InBi3Se6 (R3m) by r2SCAN+rVV10 → K_0 34 GPa